First-principles data

In4AlP3Sb2 (I-4m2) by BEEF-vdW (remark: doubtful: the gap is so narrow that the bands may be inverted) → mean electron effective mass 0.03 electron masses
Ti3Sn (Pm-3m), Mo incorporated on the Sn sublattice, site fraction 1/8 by DFT (PBEsol) → substitution energy 1.18 eV
La5Pd5Zn2 (C2/m), neutral vacant La site (10-fold site), 36-site supercell by vdW-DF → density of states within about 0.4 eV of the Fermi level 0.725 states/eV per atom
Sc4TiN4 (100) (I4/m), 13.9 Å thick by HISS → theoretical band gap 0.00 eV
CrPdAs (Pnma), (010) surface, 7.5 Å film by DFT (PBEsol) → surface energy 1.40 J/m²
zirconium monogermanide (010) (Cmcm), 20.1 Å thick by DFT (PBEsol) → density of states within about 0.2 eV of the Fermi level 0.519 states/eV per atom
Ti6C2O (001) (P42/mnm), 13.7 Å thick by HSEsol (remark: doubtful: it includes the strain energy of another functional's geometry) → surface energy 3.54 J/m²
Ga3Al3P4As2 (P3m1) by HSE06 hybrid DFT → theoretical widest gap near the Fermi level 2.113 eV, theoretical gap between filled and empty levels 2.113 eV
Ba2In2O5 (Pmm2), neutral H interstitial, 36-atom cell by r2SCAN meta-GGA → net spin moment of the cell 1 μB, largest spin moment on one atom 0.151 μB
TiPt3CuAg (Pm) by HSE06 hybrid DFT → volume 14.9 Å³ per atom
orthorhombic SrCuO2 by r2SCAN+D3(BJ)-ATM → volume 14.1 Å³ per atom
ordered In0.8Ga0.2Te (001) (Immm), 10.8 Å thick by HSE06 hybrid DFT → work function 4.52 eV
NaBiHf2O6 (C2/m), Nb incorporated on the Hf sublattice, site fraction 1/6 by PBEsol+DMFT → largest lasting moment of a d shell in the paramagnet 0.922 μB, largest instantaneous moment of a d shell 1.531 μB
Cr4GeC2P (P-6m2), S incorporated on the P sublattice, site fraction 1/4 by HSE06 hybrid DFT → density of states within about 0.4 eV of the Fermi level 0.224 states/eV per atom, spin polarisation near the Fermi level -2.51 %, net spin moment of the cell 41.5 μB, largest spin moment on one atom 2.652 μB
InGa3As3Sb (R3m), neutral vacant Sb site, 32-site supercell by DFT-LDA → density of states within about 0.4 eV of the Fermi level 0.145 states/eV per atom
BaCoSi2 (Pmmn) by rev-vdW-DF2 → density of states within about 0.2 eV of the Fermi level 0.547 states/eV per atom
WMo2Se4Te2, two-dimensional crystal by revTPSS (remark: doubtful) → ionization potential 5.48 eV
Ta3W4Cr (P4/mmm), Mo incorporated on the W sublattice (14-fold site), site fraction 1/16 by SCAN+rVV10 (remark: doubtful: it includes the strain energy of another functional's geometry) → substitution energy -0.07 eV
ScVB4 (P6/mmm) by r2SCAN meta-GGA → theoretical band gap 0.00 eV
Ru2CoNi2Al5 (P4/mmm) by HSE06 hybrid DFT (remark: doubtful: it includes the strain energy of another functional's geometry) → formation energy -0.76 eV per atom
Ta3NbC (P-1), neutral vacant Ta site (site 2 of 3), 30-site supercell by vdW-DF3-opt2 → density of states within about 0.4 eV of the Fermi level 0.738 states/eV per atom
Co3NiO8 (R-3m) by r2SCAN+rVV10 → volume 9.7 Å³ per atom
La2MnPt3As4 (P-4m2), neutral vacant As site (site 2 of 3), 30-site supercell by DFT (PBEsol) (remark: not the ground state) → density of states within about 0.4 eV of the Fermi level 0.508 states/eV per atom, spin polarisation near the Fermi level -23.61 %, net spin moment of the cell 11.89 μB, largest spin moment on one atom 3.535 μB
MgCd3HgTe5 (010) (Cm), 6.9 Å thick by DFT (PBEsol) → electron affinity 3.76 eV
RhPt2Pd8 (001) (C2/m), 17.7 Å thick by r2SCAN+SOC → work function 4.89 eV
Ti5Pt3Ni2Ge5 (C2), neutral vacant Ge site (site 3 of 3), 30-site supercell by HISS → theoretical widest gap near the Fermi level 0.675 eV, theoretical gap between filled and empty levels 0.675 eV, net spin moment of the cell 2 μB, largest spin moment on one atom 0.642 μB
Ca3Pd2Au (P4/mmm), (110) surface, 4.9 Å film by r2SCAN meta-GGA → density of states within about 0.2 eV of the Fermi level 0.409 states/eV per atom
Cs4RuO4 (I4/m) by DFT (PBEsol) (remark: not the ground state) → volume 23.7 Å³ per atom
AgHgSBr (Pmma), As incorporated on the S sublattice, site fraction 1/8 by HSE06 hybrid DFT → theoretical widest gap near the Fermi level 1.603 eV, theoretical gap between filled and empty levels 0.000 eV
IrNiSi (P4/nmm) by HSE06 hybrid DFT → density of states within about 0.2 eV of the Fermi level 0.564 states/eV per atom
MgSn2O3 (Pmmn), neutral native Mg interstitial, 24-site supercell by DD-r2SCANH → theoretical widest gap near the Fermi level 1.728 eV, theoretical gap between filled and empty levels 1.728 eV
Fe2Ge3 (P-4c2), neutral Ge vacancy (4-fold site), 40-atom cell, Ge-rich by DFT (PBEsol) → formation energy 3.10 eV